Computed values

| crystal | symmetry | system | method | remark | enthalpy relative to the rutile structure [meV/atom] |
|---|---|---|---|---|---|
| SiO2 | P3221, trigonal | under 9 GPa | PBE+D3(BJ) | doubtful: it includes the strain energy of another functional's geometry | 150.1 |